Simulation summary

amorphous Ge40Si21Te21Se18 was studied in r²SCAN+rVV10 (remark: a learned potential made the glass), where its mass density (ρ) equals 4.619 g/cc, its modulus of elasticity equals 41.8 GPa, its average coordination number Z equals 3.23, its bond length (mean) equals 2.493 Å and its ΔE_form equals 0.0128 eV atom⁻¹.
amorphous Ge₅As₄₁Te₇.₆S₄₆.₄ (at.%) was studied in a learned potential, where its mass density (ρ) equals 3.432 g/cc, its atomic density (N) equals 35.10 atoms/nm³ and its MCN equals 2.524.
Within DFT (r2SCAN), amorphous Ni₅₂Ta₁₇N₃₁ (at.%) (remark: a learned potential made the glass) is found to have a mass density (ρ) of 9.757 g/cc, an average coordination number Z of 8.98, a bond length (mean) of 2.409 Å and a ΔE_form of -0.269 eV atom⁻¹.
Within a learned potential, amorphous (MgO)₀.₅₁(SiO₂)₀.₄₉ is found to have a mass density (ρ) of 2.619 g/cc, an atomic density (N) of 78.55 atoms/nm³ and a mean cationic coordination number of 4.375.
amorphous Ge24P14Te33Se29 was studied in r²SCAN+rVV10 (remark: a learned potential made the glass), where its mass density (ρ) equals 4.637 g/cc, its modulus of elasticity equals 19.4 GPa, its average coordination number Z equals 2.65, its bond length (mean) equals 2.487 Å and its ΔE_form equals -0.0185 eV atom⁻¹.
Within r²SCAN+rVV10, amorphous Al₀.₇₉Hf₀.₂₁O₀.₆₈₉N₀.₆₁₁ (remark: a learned potential made the glass) is found to have a mass density (ρ) of 4.857 g/cc, a modulus of elasticity of 173 GPa, a mean cationic coordination number ⟨CN⟩ of 4.47, a bond length (mean) of 1.920 Å and a ΔE_form of -2.36 eV atom⁻¹.
amorphous Ge₃₇Se₆₃ (at.%) was studied in a learned potential, where its mass density (ρ) equals 4.204 g/cc, its atomic density (N) equals 33.04 atoms/nm³ and its MCN equals 2.739.
Within r²SCAN+rVV10, amorphous Al₀.₆₅Sr₀.₃₅O₀.₇₉₂N₀.₃₅₆ (remark: a learned potential made the glass) is found to have a mass density (ρ) of 3.663 g/cc, a modulus of elasticity of 102 GPa, a mean cationic coordination number ⟨CN⟩ of 4.89, a bond length (mean) of 2.188 Å and a ΔE_form of -2.58 eV atom⁻¹.
Within a learned potential, amorphous Ge18Sb9Te59.9Se13.1 is found to have a mass density (ρ) of 5.307 g/cc, an atomic density (N) of 28.84 atoms/nm³ and a MCN of 2.641.
amorphous Ge₃₃.₅S₆₆.₅ (at.%) was studied in a learned potential, where its mass density (ρ) equals 2.527 g/cc, its atomic density (N) equals 33.34 atoms/nm³ and its MCN equals 2.675.
amorphous (Al₂O₃)₀.₅₅(MgO)₀.₄₅ was studied in r²SCAN+rVV10 (remark: a learned potential made the glass), where its mass density (ρ) equals 3.106 g/cc, its modulus of elasticity equals 150 GPa, its mean cationic coordination number ⟨CN⟩ equals 4.61, its bond length (mean) equals 1.871 Å and its ΔE_form equals -3.16 eV atom⁻¹.
amorphous B₀.₄₉Si₀.₃₉Al₀.₁₂O₀.₉₉₄N₀.₄₆₈ was studied in r²SCAN+rVV10 (remark: a learned potential made the glass), where its mass density (ρ) equals 2.240 g/cc, its modulus of elasticity equals 79.5 GPa, its mean cationic coordination number ⟨CN⟩ equals 3.50, its bond length (mean) equals 1.576 Å and its ΔE_form equals -2.14 eV atom⁻¹.
Within DFT (r2SCAN), amorphous Ni₅₄Ti₂₇Mo₁₉ (at.%) (remark: a learned potential made the glass) is found to have a mass density (ρ) of 7.973 g/cc, an average coordination number Z of 12.3, a bond length (mean) of 2.658 Å and a ΔE_form of -0.139 eV atom⁻¹.
amorphous Sb19Ge12Se41Te28 was studied in r²SCAN+rVV10 (remark: a learned potential made the glass), where its mass density (ρ) equals 5.098 g/cc, its modulus of elasticity equals 17.4 GPa, its average coordination number Z equals 2.51, its bond length (mean) equals 2.612 Å and its ΔE_form equals -0.103 eV atom⁻¹.
amorphous Si70Ca24Ba6 oxynitride with 68% N was studied in r²SCAN+rVV10 (remark: a learned potential made the glass), where its mass density (ρ) equals 3.167 g/cc, its modulus of elasticity equals 129 GPa, its mean cationic coordination number ⟨CN⟩ equals 4.78, its bond length (mean) equals 2.088 Å and its ΔE_form equals -1.81 eV atom⁻¹.
Within r²SCAN+rVV10, amorphous (HfO₂)₀.₈₅(PbO)₀.₁₅ (remark: a learned potential made the glass) is found to have a mass density (ρ) of 9.168 g/cc, a modulus of elasticity of 120 GPa, a mean cationic coordination number ⟨CN⟩ of 6.16, a bond length (mean) of 2.169 Å and a ΔE_form of -3.44 eV atom⁻¹.
amorphous (HfO₂)₀.₈₅₄(ZrO₂)₀.₁₀₄(La₂O₃)₀.₀₄₂ was studied in r²SCAN+rVV10 (remark: a learned potential made the glass), where its mass density (ρ) equals 8.913 g/cc, its modulus of elasticity equals 145 GPa, its mean cationic coordination number ⟨CN⟩ equals 6.63, its bond length (mean) equals 2.154 Å and its ΔE_form equals -3.74 eV atom⁻¹.
Within r²SCAN+rVV10, amorphous Ge₂₂Sb₁₂Se₆₆ (at.%) (remark: a learned potential made the glass) is found to have a mass density (ρ) of 4.458 g/cc, a modulus of elasticity of 15.2 GPa, an average coordination number Z of 2.58, a bond length (mean) of 2.450 Å and a ΔE_form of -0.203 eV atom⁻¹.
amorphous (In₂O₃)₀.₂₇₄(SnO₂)₀.₃₉₅(MgO)₀.₃₃₁ was studied in r²SCAN+rVV10 (remark: a learned potential made the glass), where its mass density (ρ) equals 6.107 g/cc, its modulus of elasticity equals 117 GPa, its mean cationic coordination number ⟨CN⟩ equals 5.54, its bond length (mean) equals 2.108 Å and its ΔE_form equals -2.01 eV atom⁻¹.
Within r²SCAN+rVV10, amorphous (La₂O₃)₀.₆₁₃(BaO)₀.₂₉(HfO₂)₀.₀₉₇ (remark: a learned potential made the glass) is found to have a mass density (ρ) of 6.190 g/cc, a modulus of elasticity of 68.1 GPa, a mean cationic coordination number ⟨CN⟩ of 6.13, a bond length (mean) of 2.471 Å and a ΔE_form of -3.54 eV atom⁻¹.
Within r²SCAN+rVV10, amorphous Si54Al46 oxynitride with 45% N (remark: a learned potential made the glass) is found to have a mass density (ρ) of 2.950 g/cc, a modulus of elasticity of 170 GPa, a mean cationic coordination number ⟨CN⟩ of 4.12, a bond length (mean) of 1.762 Å and a ΔE_form of -2.15 eV atom⁻¹.
Within r²SCAN+rVV10, amorphous (Nb₂O₅)₀.₂₈₂(La₂O₃)₀.₂₄₄(ZrO₂)₀.₄₇₃ (remark: a learned potential made the glass) is found to have a mass density (ρ) of 5.413 g/cc, a modulus of elasticity of 86.1 GPa, a mean cationic coordination number ⟨CN⟩ of 6.46, a bond length (mean) of 2.224 Å and a ΔE_form of -3.41 eV atom⁻¹.
amorphous Ge20Se44Te36 was studied in r²SCAN+rVV10 (remark: a learned potential made the glass), where its mass density (ρ) equals 4.789 g/cc, its modulus of elasticity equals 16.1 GPa, its average coordination number Z equals 2.43, its bond length (mean) equals 2.511 Å and its ΔE_form equals -0.0689 eV atom⁻¹.
amorphous (In₂O₃)₀.₅₈₇(SiO₂)₀.₂₃₈(SnO₂)₀.₁₇₅ was studied in r²SCAN+rVV10 (remark: a learned potential made the glass), where its mass density (ρ) equals 6.301 g/cc, its modulus of elasticity equals 103 GPa, its mean cationic coordination number ⟨CN⟩ equals 5.42, its bond length (mean) equals 2.093 Å and its ΔE_form equals -1.98 eV atom⁻¹.
amorphous (ZrO₂)₀.₇₇₁(Nb₂O₅)₀.₁₁₇(GeO₂)₀.₀₅₆(TeO₂)₀.₀₅₆ was studied in r²SCAN+rVV10 (remark: a learned potential made the glass), where its mass density (ρ) equals 5.292 g/cc, its modulus of elasticity equals 124 GPa, its mean cationic coordination number ⟨CN⟩ equals 6.20, its bond length (mean) equals 2.089 Å and its ΔE_form equals -3.25 eV atom⁻¹.
amorphous Ge60Zn40 oxide was studied in r²SCAN+rVV10 (remark: a learned potential made the glass), where its mass density (ρ) equals 4.737 g/cc, its modulus of elasticity equals 75.5 GPa, its mean cationic coordination number ⟨CN⟩ equals 4.41, its bond length (mean) equals 1.870 Å and its ΔE_form equals -1.69 eV atom⁻¹.
amorphous Zn62In17Ge15Ga6 oxide was studied in r²SCAN+rVV10 (remark: a learned potential made the glass), where its mass density (ρ) equals 5.667 g/cc, its modulus of elasticity equals 92.7 GPa, its mean cationic coordination number ⟨CN⟩ equals 4.53, its bond length (mean) equals 1.991 Å and its ΔE_form equals -1.68 eV atom⁻¹.
a-Hf–Al–Ta–O (11.7 at.% Hf, 11.4 at.% Al, 10.4 at.% Ta and 66.5 at.% O) was studied in r²SCAN+rVV10 (remark: a learned potential made the glass), where its mass density (ρ) equals 7.293 g/cc, its modulus of elasticity equals 138 GPa, its mean cationic coordination number ⟨CN⟩ equals 5.65, its bond length (mean) equals 1.988 Å and its ΔE_form equals -3.32 eV atom⁻¹.
Within r²SCAN+rVV10, amorphous (Nb₂O₅)₀.₃₁₅(La₂O₃)₀.₂₉₈(TiO₂)₀.₃₈₇ (remark: a learned potential made the glass) is found to have a mass density (ρ) of 5.185 g/cc, a modulus of elasticity of 84.8 GPa, a mean cationic coordination number ⟨CN⟩ of 6.34, a bond length (mean) of 2.199 Å and a ΔE_form of -3.35 eV atom⁻¹.
amorphous (SnO₂)₀.₆₀₈(Ga₂O₃)₀.₁₇(MgO)₀.₂₂₂ was studied in r²SCAN+rVV10 (remark: a learned potential made the glass), where its mass density (ρ) equals 5.764 g/cc, its modulus of elasticity equals 122 GPa, its mean cationic coordination number ⟨CN⟩ equals 5.37, its bond length (mean) equals 2.024 Å and its ΔE_form equals -1.99 eV atom⁻¹.
amorphous Si₀.₇₈Al₀.₂₂O₁.₃₅₁N₀.₃₅₉ was studied in r²SCAN+rVV10 (remark: a learned potential made the glass), where its mass density (ρ) equals 2.598 g/cc, its modulus of elasticity equals 115 GPa, its mean cationic coordination number ⟨CN⟩ equals 4.02, its bond length (mean) equals 1.683 Å and its ΔE_form equals -2.52 eV atom⁻¹.
Within r²SCAN+rVV10, amorphous Ga₁₇Si₁₂Se₇₁ (at.%) (remark: a learned potential made the glass) is found to have a mass density (ρ) of 4.115 g/cc, a modulus of elasticity of 19.7 GPa, an average coordination number Z of 2.73, a bond length (mean) of 2.370 Å and a ΔE_form of -0.365 eV atom⁻¹.